First-principles data

gaseous Pt(MeCp)Me, name: methyl(methylcyclopentadienyl)platinum by binary-encounter-Bethe (BEB) theory on G0W0 levels//ωB97X-D3(BJ) (remark: not checked against measurements; a ground state's spin is unsure) -> electron-impact ionization rate coefficient (Maxwellian electrons, kT = 2 eV) 1.6e-15 m³/s, electron-impact ionization rate coefficient (Maxwellian electrons, kT = 3 eV) 9.4e-15 m³/s, electron-impact ionization rate coefficient (Maxwellian electrons, kT = 5 eV) 4.8e-14 m³/s, electron-impact ionization rate coefficient (Maxwellian electrons, kT = 10 eV) 2.1e-13 m³/s
otherwise H-passivated 4H-SiC(0001), reaction H(g) + CH3* → CH2* + H2(g) (abstraction by a radical) at a surface Si atom, H on an adjacent Si, 0.98 nm² surface cell by transition-state theory on RPBE//r²SCAN+rVV10 (remark: r2SCAN+rVV10 missed its lab check on barriers) -> log10 of the rate of crossing the barrier in s⁻¹ (from the gas at 1 Torr, per free site, 1100 °C) 4.0, log10 of the rate of crossing the barrier in s⁻¹ (from the gas at 1 Torr, per free site, 1350 °C) 4.2, log10 of the rate of crossing the barrier in s⁻¹ (from the gas at 1 Torr, per free site, 1600 °C) 4.4
GaN(0001) with F at three quarters of a monolayer relative to the top Ga layer, etch step *GaF + HCl(g) → *GaF-Cl + H (on 1 N), where Cl is shared with Ga (HCl splitting its H-Cl bond), bonded neighbors of one Ga in the initial state: F (1.77 Å), N (1.95 Å), N (1.97 Å), N (1.97 Å), lateral cell area 1.05 nm² by r²SCAN+rVV10 (remark: other bonds change too; the polar slab has an unscreened field) -> zero-point correction to the reaction energy (from the separated reactants to the product) 0.16 eV
zinc-blende GaP (F-43m), Ag on Ga's site, net spin 2 μB at charge 0 and 1 μB at charge -1 by HISS (remark: the spin is unsure; this method missed its lab check) -> transition level above valence band (0/-1) 0.57 eV, transition level below conduction band (0/-1) 1.97 eV
(110) surface of aluminum, initially bare, with 4.4 oxygen atoms added per square nanometer, recoil ejection of AlO from the surface, outward normal recoil on the AlO moiety as a whole, bridging ligands shared with neighbours included, surface coordination 1 Al-Al/3 Al-O/1 O-Al, Al 0.94 Å down from the highest atom, 0.90 nm² surface cell, 0 K, 11.85 eV, one trajectory, ejecta defined as the kicked atoms with ligands still bound, less any that have separated by r²SCAN molecular dynamics -> greatest force pulling the departing fragment back 6.29 eV/Å, rise of the departing fragment at the greatest force 0.98 Å
hexagonal BN, substitutional carbon on the boron site neighboring substitutional carbon on the nitrogen site, at the measured lattice, charge +1, spin 1/2, about C2v symmetry, nucleus: C with 2 N at 1.36 Å and 1 C at 1.43 Å, part of the defect, 1.43 Å from the atom with the most spin by DD-PBE0 on HSE06 geometries -> isotropic ¹³C hyperfine coupling a -25.1 MHz, axial ¹³C hyperfine coupling b (A∥ = a + 2b) -1.13 MHz, net spin on the atom (in its Voronoi cell) 0.023 electrons
fluorinated m-HfO₂ (001) with bridging F at 7.6 per nm², recoil ejection of HfF2 from the surface, HfF₂ kicked as a unit along the outward surface normal, shared ligands included, bound by 4 Hf-O and 2 F-Hf bonds, Hf 1.13 Å below the topmost atom, 1.06 nm² supercell, T = 0 K by r²SCAN -> mean length of its Hf-O bonds to the surface (before the kick) 2.05 Å, mean length of its F-Hf bonds to the surface (before the kick) 2.12 Å, mean Hf-F bond length within the group (before the kick) 2.10 Å, total Bader charge of the group (before the kick) 1.14 e, Bader charge of the kicked Hf (before the kick) 2.63 e, mean Bader charge of the Hf bonded to it (before the kick) 2.66 e
a shorted capacitor of polar (Pca21) HfO2 (001) between Ti-ended TiN(111) electrodes, 8 cation planes thick, rock-salt TiN strained to fit the film, abrupt single-domain model, polarization counted from cubic fluorite, with 1/2 F added for each outermost cation at its top interface, polarized toward the top interface by PBEsol on r²SCAN+rVV10 geometries (remark: not checked against measurements) -> out-of-plane electric field in the film (negative if it opposes the polarization) -1.3 MV/cm
In-Zn-O in the amorphous phase (In:Zn at. ratio 1:3), Zn atom (neighbours O at 1.99, 2.01 and 2.06 Å; H at 1.56 Å; nearest metal Zn at 2.88 Å; 1.56 Å from the defect) at interstitial H (charge -1; as H on metal; nearest metals Zn at 1.6 Å, Zn at 2.4 Å, Zn at 2.4 Å, Zn at 2.7 Å and Zn at 3.2 Å) by LAK on r²SCAN geometries (remark: such values missed their lab check; a learned potential made the glass; usually not the lowest form at this charge; includes a lasting rearrangement of the glass) -> quadrupole coupling C_Q of ⁶⁷Zn -26.8 MHz, field-gradient asymmetry η 0.73
bare Ta(110) surface, F atom (in C4F2; bonded to C; F-C 1.35 Å) of reacted hexafluorobutadiene (split into 4 × F (on Ta) and C4F2 (on Ta)), 0.81 nm⁻² coverage by r²SCAN ΔSCF on r²SCAN+rVV10 geometries (remark: its lab check passed, but had no case like this; other products may be lower) -> core-level F 1s binding energy (from the Fermi level, calibrated to one measured line) 685.89 eV
supported Mn_5 cluster on NH₂- and NH-covered β-Si₃N₄(10-10) (4.5 and 4.5 per nm², respectively), adsorbed without reacting with the surface by rev-vdW-DF2 (remark: the same calculation in r2SCAN+rVV10 missed its lab check; the flat form isn't level) -> energy of the heaped or upright form less the flat-lying form -0.96 eV
stibnite Sb2S3 (Pnma), Ta on Sb's site, on the 4c site with 5 S neighbours at a mean 2.70 Å by DD-RSH-CAM (remark: a lower state may be missing) -> highest stable charge 2 e